Computed values

Q: What does PBE0@PBE give for zinc-blende GaAs in F-43m, no. 216 (at 8 GPa)?
A: The calculated direct band gap is 2.788 eV.
When GaAs (F-43m) at ambient pressure is measured, the band gap is 1.42 eV (300 K, bulk).

Task: estimate the revPBE result for antifluorite Li2Se in Fm-3m.
Answer: calculated direct band gap 3.330 eV